{"compound": "As3 P2 Sb1 Y6", "space_group": "C2/m, No. 12", "method": "r2SCAN meta-GGA", "formation energy [eV per atom]": -1.74}
{"compound": "Ge1 Pd2 Si1 Sr1", "space_group": "I4mm, No. 107", "method": "r2SCAN meta-GGA", "absorption of a small sphere in water (400 to 700 nm) [μm²/μm³]": 30, "absorption of a small sphere in water (700 to 1350 nm) [μm²/μm³]": 7.3}
{"compound": "Cu2 Ga1 Mn1 Se4", "space_group": "I-4, No. 82", "method": "r2SCAN meta-GGA", "formation energy [eV per atom]": -0.57}
{"compound": "Ca2 Ge3 Ir2 Zn1", "space_group": "Cm, No. 8", "method": "r2SCAN meta-GGA", "field gradient Vzz (Zn) [×10²¹ V/m²]": 6.44, "field gradient's asymmetry (Zn)": 0.32, "quadrupole coupling size (Zn) [MHz]": 19.0, "highest NQR line (Zn) [MHz]": 5.59}
{"compound": "HgPdRh2O6", "space_group": "Cmmm", "method": "HSE06 hybrid DFT", "sizes of the largest moments within atomic spheres (Rh) [μB]": 0.42, "sizes of the largest moments within atomic spheres (O) [μB]": 0.22, "sizes of the largest moments within atomic spheres (Pd) [μB]": 0.22}
{"compound": "Rh1 Sn1 Ta6", "space_group": "Pm-3, No. 200", "method": "r2SCAN meta-GGA", "permittivity at 633 nm (ε1)": -11, "permittivity at 633 nm (ε2)": 40}
{"compound": "Ca1 Cu2 Mg2 Sn2", "space_group": "R-3m, No. 166", "method": "r2SCAN meta-GGA", "interband ε2 (0.5 eV)": 4.8, "interband ε2 (0.75 eV)": 2.6, "interband ε2 (1 eV)": 1.6, "interband ε2 (1.25 eV)": 8.4, "interband ε2 (1.5 eV)": 11, "interband ε2 (2 eV)": 21}
{"compound": "Cu2 Ir1 Mg3 Y3", "space_group": "P-62m, No. 189", "method": "r2SCAN meta-GGA", "interband ε2 (3 eV)": 11, "interband ε2 (5 eV)": 4.6}
{"compound": "Ca1 Hg1 O7 P2", "space_group": "P-1, No. 2", "method": "r2SCAN meta-GGA", "distance to the next valence band [eV]": 0.01}
{"compound": "In2 P6 Sr5", "space_group": "Pbam, No. 55", "method": "r2SCAN+rVV10", "shear modulus [GPa]": 36.5, "Young's modulus [GPa]": 89.1, "Poisson ratio": 0.22, "density [g/cm³]": 4.15, "hydrostatic bulk modulus [GPa]": 53.2, "universal anisotropy index": 0.07}
{"compound": "Ce1 Cu1 Fr1 Te3", "space_group": "Cmcm, No. 63", "method": "r2SCAN+rVV10", "nearest neighbours (Cu–Te) [Å]": 2.61, "nearest neighbours (Ce–Te) [Å]": 3.03, "nearest neighbours (Fr–Te) [Å]": 3.84}
{"compound": "Ge2 La1 Pd1 Sr1", "space_group": "C2/m, No. 12", "method": "r2SCAN meta-GGA", "nearest neighbours (Ge–Ge) [Å]": 2.47, "nearest neighbours (Pd–Ge) [Å]": 2.58, "nearest neighbours (La–Ge) [Å]": 3.20, "nearest neighbours (Sr–Ge) [Å]": 3.20}